Simulation summary

At the r2SCAN meta-GGA level, CdMg₂SO₂ (Cm, #8) shows a mean nearest-neighbour (NN) distance of oxygen for a coordination number of 4 of 2.089 Å and a mean nearest-neighbour (NN) distance of sulfur for a coordination number of 4 of 2.452 Å.

At the r2SCAN meta-GGA level, BaGeS₂ (Pm, #6) shows an average electron effective mass of 0.64 m_e.

At the DFT (PBEsol) level, Hg₂Be₄S₃Se₃ (P3m1, #156) shows an elastic constant C13 of 45.47 GPa, an elastic constant C33 of 169.6 GPa, an elastic constant C44 of 32.63 GPa, a ν_VRH of 0.289, a longitudinal sound velocity v_l (polycrystalline) of 4.578 km s⁻¹ and a speed of sound (shear waves, polycrystal) of 2.494 km s⁻¹.

According to r2SCAN+D3(BJ), BeZn₃Se₄ (P4̄m2, #115) has a calculated band gap of 2.4 eV.